Calculated properties

With PBEsol on r2SCAN geometries, we obtain for interstitial Be in organosilicate glass (SiCOH) with a CH3/Si ratio of 2/3 (net charge +2, Fermi energy at midgap, cell average over ground-state sites) (remark: not checked against measurements; the glass is a bond-switching model) a solution energy with bulk beryllium as the reference state of 1.58 eV and a dissolution energy with respect to a free Be atom of -2.40 eV. Calculations on the point defect Ir_Ti in hexagonal AlTi2C in P63/mmc with r2SCAN (remark: not checked against measurements) yield a solution energy of Ir relative to bulk Ir and bulk Ti of 1.26 eV. With r2SCAN+rVV10, we obtain for one N2 molecule in amorphous SiOₓ with x = 1.75 (modelled as Si40O70) (at one cell's lowest site, centred 3.23 Å from the nearest atom of the undisturbed glass, closest contact N to O 3.11 Å) (remark: not checked against measurements; the glass is a bond-switching model) a solution energy (relative to the free gas, negative if bound) of -0.29 eV and a change in zero-point energy on dissolution of 0.02 eV. With r2SCAN, we obtain for the point defect Nb_Al in cubic AlMo3 in Pm-3n (element-rich limits at μi = μi(pure element) or where a vacancy formation energy reaches zero, other compounds neglected) (remark: not checked against measurements) a heat of solution of bulk niobium at the Mo-rich limit of 0.72 eV and a heat of solution of bulk niobium at the Al-rich limit of 1.75 eV. Calculations on Cd on Ti's site in TiN in Fm-3m with RPBE on r2SCAN geometries (remark: not checked against measurements) yield a solution energy of Cd relative to bulk Cd and bulk Ti of 5.97 eV. Calculations on an extra Mo atom in amorphous SrTiO3 (charge +4, Fermi level at mid-gap, mean over cells' lowest sites) with r2SCAN+rVV10 on r2SCAN geometries (remark: not checked against measurements; a learned potential made the glass) yield a solution energy with bulk molybdenum as the reference state of -0.99 eV and a dissolution energy with respect to a free Mo atom of -6.98 eV. With PBEsol on r2SCAN geometries, we obtain for interstitial Sn in Nb2N in P-31m (remark: not checked against measurements; a lower, disordered structure isn't counted; it pushes an atom of N off its site) an E_sol(Sn) vs. bulk Sn of 8.47 eV. Calculations on the point defect He_i in hexagonal VSi2 in P6222 (preferred site, He(g) reference state) with r2SCAN+rVV10 on rescaled r2SCAN geometries (remark: not checked against measurements) yield an energy of solution ΔE_sol (ZPE not included) of 5.22 eV and an impurity solution energy after r2SCAN zero-point correction of 5.35 eV. With optB86b-vdW on r2SCAN geometries, we obtain for Cd on Al's site in RhAl in Pm-3m (rich limits set by the pure elements or spontaneous vacancies, ignoring other compounds) (remark: not checked against measurements) a heat of solution of bulk cadmium at the Rh-rich limit of -0.07 eV and a heat of solution of bulk cadmium at the Al-rich limit of 1.66 eV. With r2SCAN, we obtain for interstitial In in amorphous La2Si2O7 (net charge +3, Fermi energy at midgap, cell average over ground-state sites) (remark: not checked against measurements; a learned potential made the glass) a solution energy with bulk indium as the reference state of 1.00 eV and a dissolution energy with respect to a free In atom of -1.39 eV. Calculations on one H2O molecule in amorphous Hf2Si2O5N2 network (guest in the most stable position of one cell, its centre 2.15 Å from the nearest atom of the empty glass, nearest guest–host pair H–O at 1.29 Å) with PBE0-D3(BJ) on r2SCAN+rVV10 geometries (remark: not checked against measurements; a learned potential made the glass; for the intact gas, which may also react with the glass) yield a solution energy (relative to the free gas, negative if bound) of -0.83 eV. With r2SCAN, we obtain for the point defect Pt_Nb in tetragonal Al3Nb in I4/mmm (element-rich limits at μi = μi(pure element) or where a vacancy formation energy reaches zero, other compounds neglected) (remark: not checked against measurements) a heat of solution of bulk platinum at the Nb-rich limit of 0.54 eV and a heat of solution of bulk platinum at the Al-rich limit of -1.39 eV.